{"compound": "HCl(ads) → Cl(ads) + H(ads) on Mo(110) with 8.9 Cl atoms per nm² preadsorbed", "system": "1.12 nm² cell", "method": "harmonic transition-state theory on RPBE//rev-vdW-DF2", "remark": "the layer rearranges into a higher form than its reference, and a lower one may exist; the barrier may be too high, as the path starts above the reactants' lowest state", "lg(k_rev/s⁻¹) at 300 °C, site-normalised, unit coverages": 5.5}
{"compound": "the reaction Si2H6* + F* → SiH3SiH2* + HF* on Si-terminated hexagonal MoSi2(10-11)", "method": "harmonic transition-state theory on optB88-vdW//rev-vdW-DF2", "remark": "the same calculation in rev-vdW-DF2 missed its lab check on barriers; a bond is so stretched that an adsorbate may be little more than its pieces", "lg(k_rev/s⁻¹) at 300 °C, site-normalised, unit coverages": 3.3}
{"compound": "the reaction Ru(EtCp)2* → Ru(EtCp)* + (EtCp)* on Ru(0001)", "method": "harmonic transition-state theory on RPBE//rev-vdW-DF2", "remark": "the path may rise further; only an estimate, as no saddle converged", "lg(k_rev/s⁻¹) at 300 °C, site-normalised, unit coverages": -17.8, "log₁₀ of the surface reaction probability per collision from the gas phase at 300 °C": -26.2}
{"compound": "surface reaction SiFI3(ads) → SiI3(ads) + F(ads) on C49-TiSi2(021) with Si termination (lattice parameters a < c < b)", "method": "harmonic transition-state theory on RPBE//rev-vdW-DF2", "remark": "the surface itself rearranges; an adsorbate has partly split; the path may rise further; only an estimate, as no saddle converged", "lg(k_rev/s⁻¹) at 300 °C, site-normalised, unit coverages": 8.2}